{"compound": "TaWO4", "space_group": "#65", "method": "revPBE", "remark": "doubtful: the cell's symmetry or starting geometry may have kept it from a lower structure", "density of states within about 0.4 eV of the Fermi level [states/eV per atom]": 0.434}
{"compound": "InP", "system": "(10-10) film, about 10 Å thick, with Sb for the outermost P", "method": "PBE", "work function [eV]": 4.8}
{"compound": "rutile-type ZrO2", "system": "(1 0 0) surface, 12.3-Å-thick slab", "method": "PBEsol", "electron affinity [eV]": 3.8, "experiment": "ZrO2 (phase not stated): electron affinity = 2.5 eV"}
{"compound": "rutile WO2", "space_group": "#136", "system": "(1 0 0) surface, 10.0-Å-thick slab", "method": "WC", "work function [eV]": 5.8, "experiment": "WO2 (P21/c): work function = 4.95 eV"}
{"compound": "K2Li8TaNbO10", "space_group": "#1", "method": "HSE06@PBE", "theoretical band gap [eV]": 6.2}
{"compound": "MgSc4CdAl2", "space_group": "#166", "system": "In-on-Mg substitution (InMg), sublattice concentration 1/4", "method": "PBE", "density of states within about 0.4 eV of the Fermi level [states/eV per atom]": 0.665}
{"compound": "Re2B", "space_group": "#140", "system": "(1 0 1) surface, 8.7-Å-thick slab", "method": "PET-OMAD-S (machine-learned potential)", "surface energy [J/m2]": 3.4}
{"compound": "Sb2TaNbS8", "system": "sheet", "method": "HSE06", "remark": "doubtful: it includes the strain energy of another functional's geometry", "energy of mixing from SbNbS4 and SbTaS4 as such sheets [meV/atom]": 0.381}
{"compound": "ZrTa2C3", "space_group": "#164", "system": "(10-10) surface, 5.5-Å-thick slab", "method": "WC", "theoretical band gap [eV]": 0.0}
{"compound": "SnPtSe4", "space_group": "#10", "method": "LDA", "remark": "doubtful", "density of states within about 0.2 eV of the Fermi level [states/eV per atom]": 0.079}
{"compound": "Zn2SeTe", "space_group": "P3m1", "system": "neutral Te vacancy (site 1 of 3), 36-atom cell, from the pure elements", "method": "PBEsol", "remark": "doubtful: it includes the strain energy of another functional's geometry", "formation energy [eV]": 3.2}
{"compound": "Ge3Si3N8", "space_group": "#174", "system": "neutral antisite Si on the Ge sublattice (SiGe), 28-atom host supercell, chemical potentials taken from the elemental phases", "method": "PBE+D3(BJ)", "remark": "doubtful: it includes the strain energy of another functional's geometry", "formation energy [eV]": -2.8}
{"compound": "Ti2GeSi3", "space_group": "#5", "system": "(1 0 0) surface, 8.4-Å-thick slab", "method": "LDA", "work function [eV]": 4.4}
{"compound": "AgAl", "space_group": "#187", "system": "(11-20) surface, 8.9-Å-thick slab", "method": "PBEsol", "remark": "doubtful: it includes the strain energy of another functional's geometry", "surface energy [J/m2]": 1.1}
{"compound": "Rb2MnTe2", "space_group": "#15", "system": "neutral H interstitial (H_i), 30-atom host supercell, chemical potentials taken from the elemental phases", "method": "RPBE", "remark": "doubtful: it includes the strain energy of another functional's geometry", "formation energy [eV]": 0.8}
{"compound": "InAl2P3", "space_group": "P3m1", "system": "Si substituting for Al (site 2 of 2), 1 in 8", "method": "LAK", "remark": "doubtful: the moment doesn't fit the electron count, so bands are partly filled on this k-mesh", "net spin moment of the cell [μB]": 0.722, "largest spin moment on one atom [μB]": 0.098}